Computed values

trigonal SrMgAg2Zn2 (space group P-3m1) by r2SCAN meta-GGA => cell length a 4.541 Å, c-axis length 7.283 Å, density ρ 5.853 g cm⁻³, average nearest-neighbor distance 2.814 Å, minimum distance between any two atoms 2.622 Å
GeSiC (space group P1), neutral Si-on-Ge antisite (site 1 of 4), 48-atom cell by GFN1-xTB (tight binding) => D(E) averaged from about 0.4 eV below to about 0.4 eV above EF 0.150 states/eV per atom